Calculated properties

Formula & Symmetry & Case & Functional & Result \\
\hline
La$_2$AgCu$_3$Al$_4$ & P-4m2 & - & r2SCAN meta-GGA & density of states within about 0.4 eV of the Fermi level 0.586 states/eV per atom \\
Sr5Au2Ga & Fmmm & - & HSE06 hybrid DFT & density of states within about 0.4 eV of the Fermi level 0.612 states/eV per atom \\
C40 TaSi$_2$ & - & - & SG4 & density of states within about 0.4 eV of the Fermi level 0.301 states/eV per atom \\
NiAs-type AlP & P63/mmc & neutral Al vacancy, 72-atom cell & HSE06 hybrid DFT & density of states within about 0.4 eV of the Fermi level 0.207 states/eV per atom \\
SrMg$_8$Zn$_4$ & C2/m & neutral Mg interstitial (Mg$_\text{i}$), supercell of 26 atoms & GGA-PBEsol & density of states within about 0.4 eV of the Fermi level 0.356 states/eV per atom \\
HfZr$_2$CoNi$_2$Al$_3$ & Amm2 & - & HSE06 hybrid DFT & density of states within about 0.4 eV of the Fermi level 0.454 states/eV per atom; highest zone-centre vibration of the computed cell 336.7 cm⁻¹; energy of mixing from Zr3CoNi2Al3 and Hf3CoNi2Al3 in the P-62m structure 0.593 meV/atom \\
MgPtSi & Pnma & Sb substituting for Si, 1 in 16 & GGA-PBEsol & density of states within about 0.4 eV of the Fermi level 0.301 states/eV per atom \\
Al$_{8}$Cu$_{2}$MoW & P312 & - & r2SCAN+SOC & density of states within about 0.4 eV of the Fermi level 0.538 states/eV per atom \\
Y$_6$PAs$_5$ & C2/m & - & HSE12s & density of states within about 0.4 eV of the Fermi level 0.062 states/eV per atom \\
LaRhSi & P2$_1$3 & Ge-for-Si substitution (Ge$_\text{Si}$), on 1 of 8 sublattice sites & r2SCAN+SOC & density of states within about 0.4 eV of the Fermi level 0.415 states/eV per atom \\
SrMg11Pt & P-1 & - & r2SCAN meta-GGA & density of states within about 0.4 eV of the Fermi level 0.465 states/eV per atom \\
Ni$_6$InGaN & F-43m & - & WC & density of states within about 0.4 eV of the Fermi level 0.645 states/eV per atom \\